First-principles data

| Crystal | Symmetry | Functional | Lattice parameter a [Å] | Unit-cell edge length b [Å] | Lattice constant c [Å] | Density ρ [g cm⁻³] | Average nearest-neighbor distance ⟨d<sub>NN</sub>⟩ [Å] | Smallest interatomic separation [Å] |
|---|---|---|---|---|---|---|---|---|
| ZrPtGe2 | Pmn21 | PBEsol | 4.074 | 6.153 | 5.540 | 10.32 | 2.585 | 2.528 |